HfRuIrIn in F-43m
functional: r2SCAN
states at the Fermi level per eV per atom of its element (Hf 5d): 0.037
states at the Fermi level per eV per atom of its element (Ru 4d): 0.16
states at the Fermi level per eV per atom of its element (Ir 5d): 0.11
states at the Fermi level per eV per atom of its element (In 5s): 0.00
states at the Fermi level per eV per atom of its element (In 5p): 0.019

PdMgEr in P-62m
functional: r2SCAN
mean Bader charge (Er): 1.46 e
mean Bader charge (Mg): 1.37 e
mean Bader charge (Pd): -2.83 e

Au3GaSn in P21/m
functional: r2SCAN
plasma frequency: 5.90 eV
rms Fermi velocity: 9.08 ×10⁵ m/s
resistivity times mean free path: 13.6 ×10⁻¹⁶ Ω m²
lowest plasma frequency: 4.92 eV
highest plasma frequency: 6.55 eV
resistivity times mean free path along best axis: 11.5 ×10⁻¹⁶ Ω m²

LiNa2P in P63/mmc
functional: r²SCAN+SOC
valence spin splitting: 0.00 meV
valence spin splitting coefficient α: 0.00 eV Å
conduction spin splitting: 0.00 meV
conduction spin splitting coefficient α: 0.00 eV Å

BaB2S4 in P21/c
functional: r2SCAN
mean Bader charge (Ba): 1.54 e
mean Bader charge (B): 1.64 e
mean Bader charge (S): -1.20 e

CeOSe in P4/nmm
functional: r2SCAN
computed band gap: 0.15 eV

Al5Cu2Mg in Immm
functional: r2SCAN
states at the Fermi level per eV per atom of its element (Cu 3d): 0.068
states at the Fermi level per eV per atom of its element (Al 3p): 0.20

AlCuSiSe4 in I-4
functional: r2SCAN
distance to the next valence band: 0.00 eV

FrCuS2O8 in P-1
functional: r2SCAN
electrons per atom (filled shells, Cu 3d): 9.1
band centre from the valence band top (filled shells, Cu 3d): -2.33 eV
electrons per atom (filled shells, S 3p): 1.2
band centre from the valence band top (filled shells, S 3p): -5.91 eV
electrons per atom (filled shells, O 2p): 4.8
band centre from the valence band top (filled shells, O 2p): -2.82 eV

BaGe3 in P63/mmc
functional: r2SCAN
field gradient Vzz (Ba): 2.57 ×10²¹ V/m²
field gradient's asymmetry (Ba): 0.00
quadrupole coupling size (Ba): 14.7 MHz
highest NQR line (Ba): 7.33 MHz
field gradient Vzz (Ge): 8.26 ×10²¹ V/m²
field gradient's asymmetry (Ge): 0.60

Mo2HoSbO9 in C2/c
functional: r2SCAN
volume: 15.4 Å³ per atom

LaGeSi in Immm
functional: r2SCAN
electrons per atom (filled shells, Ge 4p): 2.7
band centre from the Fermi level (filled shells, Ge 4p): -3.27 eV
electrons per atom (filled shells, Si 3p): 2.7
band centre from the Fermi level (filled shells, Si 3p): -3.73 eV